First-principles data

At the r2SCAN level, Zr2NiGa3 (#8) shows a volume of 17 Å^3/atom.
At the r2SCAN level, Rb2Fe5O8 (C2) shows a largest atom-resolved magnetic moment of 3.53 μ_B, a μ_0M_s of 0.19 T and a min(E_non-FM) − EFM of -250.3 meV per magnetic atom.